adsorbate-free Mo (110) facet, surface Mo atom (bonded to 10 Mo, and to W of the adsorbate; level with the adsorbate-free surface's top heavy atom; one of 2 alike) beside reacted WCl5 (split into ClW (on Mo) and 4 × Cl (on Mo)), coverage 0.89 × 10¹⁴ cm⁻² / RPBE ΔSCF on r2SCAN+rVV10 geometries (remark: its lab check passed, but had no case like this; other products may be lower) / E_B(Mo 3d5/2) (E_F = 0, calibrated to one experimental line): 227.48 eV / Mo 3d5/2 BE shift from the substrate signal: -0.42 eV